orthorhombic tungsten molybdenum oxide WMo3O8 in Pmm2
functional: DFT-LDA
calculated smallest direct gap: 1.335 eV